DFT results

TM run on Sc2FeAl4Sn2 in I4/mmm finished: calculated band gap = 0.00 eV
DFT (LDA) run on Mn2GeIn in P4/mmm finished: magnetocrystalline anisotropy per volume (positive for an easy axis) = 0.721 MJ/m³, orbital moment of the most magnetic element = 0.035 μB, Poisson's ratio (Hill average) = 0.294, longitudinal speed of sound in a polycrystal = 5.196 km/s, transverse speed of sound in a polycrystal = 2.808 km/s, elastic Debye temperature = 390.9 K